When an O atom (bonded to 2 Si at 1.67 to 1.73 Å and 1 In at 2.26 Å; 5.1 Å from the defect's centre; 1.8 Å into the amorphous SiO2 from the interface) at an O vacancy (charge 0; 0.4 Å into the amorphous SiO2 from the interface) in a stack of a-SiO2 on a-InGaZnO4 (model 2) is calculated with PBEsol ΔSCF on HSE06 geometries (remark: atoms' shifts narrowly missed their lab check; one small model of the interface; includes a wider rearrangement of the stack), the ΔE_B(O 1s) relative to the same atom in the defect-free system is 0.67 eV, the O 1s binding-energy shift excluding final-state screening, vs. the same atom with no defect is 1.06 eV and the core-hole screening contribution to the O 1s shift with respect to the same atom in the absence of the defect is -0.39 eV. When an O atom (bonded to 3 Hf at 1.92 to 2.13 Å; 3.9 Å from the defect's centre; 3.2 Å into the amorphous HfO2 from the interface) at an O vacancy (charge +2; 5.5 Å into the amorphous HfO2 from the interface) in a stack of bilayer of a-HfO2 on top of a-SiO2 is calculated with PBEsol ΔSCF on HSE06 geometries (remark: atoms' shifts narrowly missed their lab check; one small model of the interface), the core-level shift (CLS) of O 1s from its mean binding energy inside the pristine (defect-free) amorphous HfO2 is 0.32 eV, the initial-state (IS) core-level shift ΔE_IS of O 1s, with the mean binding energy inside the defect-free amorphous HfO2 taken as zero is 0.25 eV and the final-state term in ΔE_B(O 1s), taking the interior mean of the defect-free amorphous HfO2 as zero is 0.07 eV. We ran RPBE ΔSCF on r2SCAN+rVV10 geometries on an O atom (bonded to Ru, and to Ti of the surface; one of 4 alike) of intact adsorbed RuO4 on bare TiN(100) (coverage 0.86 per nm²) (remark: not checked against measurements; partly dissociated, with a bond stretched by over 18%) and found that its O 1s XPS chemical shift referenced to O bonded to Ru in the free RuO4 molecule after addition of the adsorbate-free surface's work function is -7.15 eV. We ran r2SCAN ΔSCF on HSE06 geometries on an O atom (bonded to 2 Si at 1.61 to 1.65 Å with an angle of 137°; 2.3 Å from the defect's centre; 0.3 Å into the amorphous SiO2 from the interface) at an O vacancy with added H (charge -1; 1.1 Å into the Si from the interface) in a stack of SiO2 film on the Si(001) substrate in model 2 (remark: atoms' shifts narrowly missed their lab check; one small model of the interface; the passivant doesn't stay bonded at the defect) and found that its ΔE_B(O 1s) relative to the same atom in the defect-free system is -0.41 eV.